Calculated properties

Crystal & Case & Theory & Remark & Bader atomic charge Q of the attacked lanthanum centre [e] & net Bader charge on the departing O [e] & AIM charge on the attacking hydrogen atom from the reactant molecule [e] & Atoms-in-molecules (AIM) net charge of the transferred hydrogen [e] \\
\hline
LaAlO₃ with an amorphous structure & reaction La-O + H2 → La-H + H-O of one molecule with one La-O bond, at one La–O bond of 2.4 Å, chosen for a low-energy transition state, attacked La 7-coordinate in O, leaving O bonded to 1 Al and 2 La at 102° and 125° to the bond, post-reaction structure & r2SCAN+rVV10 & a learned potential made the glass; other bonds change too & 2.15 & -1.46 & -0.59 & 0.57 \\